First-principles data

monoclinic Zn₂Sn₂Sb₃As (C2)
functional: r2SCAN+rVV10
conduction-band effective mass at 19° from the a axis: 0.024 m_e
electron effective mass along the b axis: 0.030 m_e
electron effective mass at 19° from the normal to the ab plane: 0.044 m_e

tetragonal Th₄PaO₁₀ (I4/m)
functional: DFT-r2SCAN
effective mass of electrons in the (001) plane: 4.5 m_e
effective electron mass in the c direction: 2.7 m_e

monoclinic CsTlGeO₄ (P2₁/m)
functional: DFT-r2SCAN
electron effective mass at 3° from the normal to the ab plane: 0.82 m_e
effective electron mass m*_e (⊥ to that direction): 0.37 m_e

vanadocene (C₁₀H₁₀V)
functional: r2SCAN+rVV10
electron effective mass along the b axis: 3.0 m_e
effective electron mass at 20° to the a* axis: 4.6 m_e
electron effective mass m_e* at 20° from c: 28 m_e

triclinic Na₃Si₃N₅ (P1̄)
functional: DFT-r2SCAN
effective electron mass at 23° to the a* axis: 0.38 m_e
electron effective mass at 8° from [111̄]: 0.47 m_e
electron effective mass at 12° from [011]: 0.48 m_e

monoclinic C₁₄H₁₁N₃S (C2)
functional: r2SCAN+rVV10
electron effective mass along the b axis: 3.6 m_e
conduction-band effective mass at 2° from the a axis: 4.0 m_e
electron effective mass at 2° from the normal to the ab plane: 18 m_e

CsGaBP2O8(OH) (P21/c)
functional: DFT-r2SCAN
electron effective mass at 3° from the normal to the ab plane: 0.50 m_e
conduction-band effective mass at 3° from the a axis: 0.55 m_e
electron effective mass along the b axis: 0.60 m_e

triclinic NH₄Li(NH₃)₄PNH₂S₃·NH₃ (P1̄)
functional: r2SCAN+rVV10
electron effective mass at 20° from [110]: 0.54 m_e
conduction-band effective mass 20° off the ac-plane normal: 0.70 m_e
electron effective mass at 10° from the normal to the ab plane: 1.0 m_e